First-principles data

compound	symmetry	case	theory	result
ZrSc3N4	Pm-3m, No. 221	-	LAK	density of electronic states g(E) within roughly 0.4 eV on either side of the Fermi level 0.148 states/eV per atom
Ta2V3Ni	R-3m, No. 166	neutral Ta vacancy, 24-atom cell	DFT-PBEsol	density of electronic states g(E) within roughly 0.4 eV on either side of the Fermi level 1.122 states/eV per atom
SrMgRh2Ge2	P4mm, No. 99	substitutional As impurity at the Ge site (site 1 of 2), 1 in 8	HSEsol	density of electronic states g(E) within roughly 0.4 eV on either side of the Fermi level 0.298 states/eV per atom
La2ZnGa2	C2/m	neutral Ga vacancy (9-fold site), 30-atom cell	DFT-r2SCAN	density of electronic states g(E) within roughly 0.4 eV on either side of the Fermi level 0.670 states/eV per atom
Pt2Te2Se5S3	P1	-	rVV10	density of electronic states g(E) within roughly 0.4 eV on either side of the Fermi level 0.321 states/eV per atom; Hill-averaged shear modulus G_H 15.85 GPa; Young's modulus E in the Hill approximation 41.16 GPa; frequency of the highest optical mode at Γ in the computed cell 260.2 1/cm; mixing enthalpy with respect to C2/m PtTeSe4 and C2/m PtTeS4 4.654 meV per atom; ν (Hill average) 0.299
Ti2IrNiCu2Al2	P-4m2, No. 115	substitutional Zn impurity at the Cu site (site 1 of 2), 1 in 8	r2SCAN+rVV10	density of electronic states g(E) within roughly 0.4 eV on either side of the Fermi level 0.514 states/eV per atom
Mg2Pd2Ag3Au9	C2, No. 5	-	DFT-r2SCAN	density of electronic states g(E) within roughly 0.4 eV on either side of the Fermi level 0.317 states/eV per atom; mixing enthalpy with respect to I4/mmm MgPdAu6 and I4/mmm MgPdAg6 -15.78 meV per atom
TiMoAl6	P4/mmm, No. 123	neutral Al on the Mo site, 32-atom cell	DFT-PBEsol	density of electronic states g(E) within roughly 0.4 eV on either side of the Fermi level 0.369 states/eV per atom
Sr2Pd3AgBi4	P-4m2, No. 115	neutral O at an interstitial site, 30-atom cell	HSEsol	density of electronic states g(E) within roughly 0.4 eV on either side of the Fermi level 0.354 states/eV per atom
Mg6CrNiO8	P4/mmm	-	r2SCAN+rVV10	density of electronic states g(E) within roughly 0.4 eV on either side of the Fermi level 0.102 states/eV per atom; electron spin polarization in an energy window around E_F -31.55 %; maximum spin magnetic moment on a single atom 3.106 μB
MgLaPt	P31m	-	DFT-HSE06	density of electronic states g(E) within roughly 0.4 eV on either side of the Fermi level 0.613 states/eV per atom
BaSr2Ru3O9	R3m	-	DFT-PBEsol	density of electronic states g(E) within roughly 0.4 eV on either side of the Fermi level 0.585 states/eV per atom
Pd3Au12In	P4/mmm, No. 123	neutral Pd vacancy (site 2 of 2), 32-atom cell	MS1	density of electronic states g(E) within roughly 0.4 eV on either side of the Fermi level 0.329 states/eV per atom
Zr6RhSb2	P31m, No. 157	neutral Rh self-interstitial, 27-atom cell	r2SCAN+SOC	density of electronic states g(E) within roughly 0.4 eV on either side of the Fermi level 0.703 states/eV per atom
Sn3SbBi3	P-1, No. 2	substitutional Al impurity at the Sn site (site 2 of 3), 16.7% Al	SCAN	density of electronic states g(E) within roughly 0.4 eV on either side of the Fermi level 0.512 states/eV per atom
GaAl5N5As	Cm, No. 8	-	DFT-PBEsol	density of electronic states g(E) within roughly 0.4 eV on either side of the Fermi level 0.050 states/eV per atom
Sr2Pd4PAs3	P-4m2, No. 115	substitutional Ge impurity at the As site (5-fold site), 1 in 12	DFT-PBEsol	density of electronic states g(E) within roughly 0.4 eV on either side of the Fermi level 0.481 states/eV per atom
Au6Ag15Zn10Ni2	P1, No. 1	far pair	DFT-HSE06	density of electronic states g(E) within roughly 0.4 eV on either side of the Fermi level 0.261 states/eV per atom
W4Ag	I4/m, No. 87	substitutional Cd impurity at the Ag site, 1 in 5	DFT-HSE06	density of electronic states g(E) within roughly 0.4 eV on either side of the Fermi level 0.563 states/eV per atom
Co5B2P	Fmmm, No. 69	substitutional Ru impurity at the Co site (4-fold site), 1 in 20	DFT-r2SCAN	density of electronic states g(E) within roughly 0.4 eV on either side of the Fermi level 0.580 states/eV per atom; electron spin polarization in an energy window around E_F -35.15 %; total spin moment per cell 20.36 μB; maximum spin magnetic moment on a single atom 1.329 μB
Nb3Rh	Pm-3n	Mn substituting for Nb, 1 in 24	DFT-r2SCAN	density of electronic states g(E) within roughly 0.4 eV on either side of the Fermi level 0.798 states/eV per atom; electron spin polarization in an energy window around E_F 2.69 %; maximum spin magnetic moment on a single atom 3.430 μB
PtNi7Ge8	Cm, No. 8	-	r2SCAN+rVV10	density of electronic states g(E) within roughly 0.4 eV on either side of the Fermi level 0.304 states/eV per atom
RhNi2Zn3	P4/mmm	Pt substituting for Ni, 1 in 8	WC	density of electronic states g(E) within roughly 0.4 eV on either side of the Fermi level 0.401 states/eV per atom
Fe6NiPt	P4/mmm, No. 123	-	DFT (LDA)	density of electronic states g(E) within roughly 0.4 eV on either side of the Fermi level 1.146 states/eV per atom; electron spin polarization in an energy window around E_F -46.60 %; maximum spin magnetic moment on a single atom 2.668 μB